Hf3Cu4Si2 [P-62m], neutral Si vacancy, 27-atom cell, from the pure elements; PBEsol; formation energy 3.58 eV
(10-10)-oriented Ni6Ge2Si surface [P-62m, No. 189], slab thickness = 11.1 Å; LDA; density of states within about 0.2 eV of the Fermi level 0.559 states/eV per atom